Computed values

Formula, Case, Method, Remark, Result
Mo(110) with a terrace Br coverage of 3.6 nm⁻², "etch step *MoBr2 + *Br → MoBr3(g) (the Mo is an adatom, and takes Br from the terrace), in-plane supercell area: 1.12 nm2", rev-vdW-DF2//r²SCAN+rVV10, not checked against measurements, reaction energy to the most stable adsorbed product state found 0.41 eV
dissociation of adsorbed RuI3 into adsorbed RuI2 and I on Ru(0001), -, RPBE//rev-vdW-DF2, this method puts whole depositions too far uphill, energy of reaction with all species adsorbed separately -0.33 eV